| formula | symmetry | theory | remark | result | expt. |
|---|---|---|---|---|---|
| Na2ZnCl4 | Pnma | r2SCAN+rVV10 | - | E_form -1.85 eV per atom | - |
| NdTlS2 | No. 227 | r2SCAN+rVV10 | 4f moments left out | net spin moment 0.00 μB/atom | - |
| cubic PbCsF3 | No. 221 | rev-vdW-DF2 | - | density ρ 5.77 g/cm^3; energy relative to competing phases 9 meV/atom | density 6 g/cm³ |
| BeLi2SiTe4 | No. 82 | DFT (r2SCAN) | - | average volume per atom 27.6 Å³/atom | - |
| MgCs4P2 | No. 166 | r2SCAN+rVV10 | - | density ρ 3.26 g/cm^3; energy relative to competing phases 82 meV/atom; cohesive energy per atom 2.18 eV per atom | - |
| Sn2Pt2Sr | No. 12 | DFT (r2SCAN) | - | frequency of the highest optical mode at q = 0 neglecting LO–TO splitting 178 cm⁻¹; lowest optical phonon frequency 63 cm⁻¹; ν(Sr) for oscillation in unison with its own images 93 cm⁻¹ | - |
| CsCuIn2S4 | P-4m2 | r2SCAN+rVV10 | - | average volume per atom 24.9 Å³/atom | - |
| MnRb2GeCl6 | No. 38 | r2SCAN+rVV10 | - | net spin moment 0.00 μB/atom | - |
| K2TlCl3 | P4/mmm | r2SCAN+rVV10 | - | net spin moment 0.00 μB/atom | - |
| BaSr2GeBr2 | P-3m1 | r2SCAN+rVV10 | - | calculated Kane energy parameter of the lowest vertical band-to-band transition 0.12 eV | - |
| GeAs2Te4 | No. 166 | r2SCAN+rVV10 with independent particles and r2SCAN+rVV10's gap, where absorption reaches 1 per μm | by direct transitions alone, 0.23 eV above the indirect gap | photon energy at which the absorption coefficient reaches 1 μm⁻¹ 0.48 eV | - |
| TiHg2CaCl6 | No. 225 | the Bethe-Salpeter equation (on r2SCAN's bands) | - | lowest singlet exciton binding energy from the Bethe–Salpeter equation 0.349 eV; splitting between the lowest singlet and the lowest bright exciton 33 meV; total oscillator strength of the lowest bright exciton 2.35 per nm³; f_osc (first bright exciton, optimal polarization) 2.3 per nm³; E(S1) − E(T1) 127.6 meV | - |
| K6PdTe2 | P-6 | hybrid DFT (HSE06) | - | calculated Eg (direct) 1.35 eV | - |
| PdSi3As4 | No. 121 | DFT (r2SCAN) | - | density ρ 4.78 g/cm^3; energy relative to competing phases 171 meV/atom; cohesive energy per atom 3.75 eV per atom; electronic density of states at the Fermi level N(EF) 0.01 per eV per atom | - |
| SnMoTi2 | No. 63 | PBEsol, Reuss's bound at 300 K | - | Reuss lower bound on the bulk modulus at T = 300 K from GGA-PBEsol 147 GPa | - |
| ZrCuGa | P-6m2 | DFT (r2SCAN) | - | average volume per atom 16.4 Å³/atom | - |